DFT results

PET-OMat-S (machine-learned potential) gives Ti2Ta2VN5 (I4mm) a Hill shear modulus of 129.6 GPa, a polycrystalline Young's modulus (Hill) of 337.7 GPa, a C11 of 483.2 GPa, a C12 of 247.9 GPa, a C13 of 155.9 GPa and a C33 of 494.8 GPa.